DFT results

UPdIn [P-62m] by r2SCAN => mean Bader charge on uranium atoms 1.40 e, mean Bader charge on palladium atoms -1.27 e, mean Bader charge on indium atoms -0.13 e
NiGdGe2 [Cmcm] by r2SCAN => mean Bader charge on gadolinium atoms 1.58 e, mean Bader charge on nickel atoms -0.55 e, mean Bader charge on germanium atoms -0.52 e
inverse weberite MnGaF5·2H2O by r²SCAN+U => mean Bader charge on manganese atoms 1.67 e, mean Bader charge on gallium atoms 2.22 e, mean Bader charge on oxygen atoms -1.26 e, mean Bader charge on hydrogen atoms 0.64 e, mean Bader charge on fluorine atoms -0.79 e
Sr2Pd3Cu [P63/mmc] by r2SCAN => mean Bader charge on strontium atoms 1.30 e, mean Bader charge on palladium atoms -0.79 e, mean Bader charge on copper atoms -0.22 e
ZnIr6Rh5 [Immm] by r2SCAN => mean Bader charge on rhodium atoms 0.09 e, mean Bader charge on iridium atoms -0.19 e, mean Bader charge on zinc atoms 0.64 e
Mn2Fe3Sn(PO4)6 [P1] by r²SCAN+U => mean Bader charge on manganese atoms 1.77 e, mean Bader charge on iron atoms 2.06 e, mean Bader charge on tin atoms 2.75 e, mean Bader charge on phosphorus atoms 3.90 e, mean Bader charge on oxygen atoms -1.50 e
AgCu3 [Imma] by r2SCAN => mean Bader charge on copper atoms 0.05 e, mean Bader charge on silver atoms -0.15 e
PaNa2Cl6 [P42/mnm] by r²SCAN+rVV10 => mean Bader charge on sodium atoms 0.89 e, mean Bader charge on protactinium atoms 2.52 e, mean Bader charge on chlorine atoms -0.72 e
ZnRb3Cs3F8 [R-3m] by r2SCAN => mean Bader charge on cesium atoms 0.90 e, mean Bader charge on rubidium atoms 0.89 e, mean Bader charge on zinc atoms 1.49 e, mean Bader charge on fluorine atoms -0.86 e
CuAg2GeSe4 [I-4] by r2SCAN => mean Bader charge on silver atoms 0.35 e, mean Bader charge on copper atoms 0.48 e, mean Bader charge on germanium atoms 0.98 e, mean Bader charge on selenium atoms -0.54 e
MgAg3ZnAl [Cmcm] by r2SCAN => mean Bader charge on magnesium atoms 1.58 e, mean Bader charge on silver atoms -0.72 e, mean Bader charge on zinc atoms -0.17 e, mean Bader charge on aluminum atoms 0.76 e
BaPd2As2 [P4/nmm] by r2SCAN => mean Bader charge on barium atoms 1.30 e, mean Bader charge on palladium atoms -0.31 e, mean Bader charge on arsenic atoms -0.34 e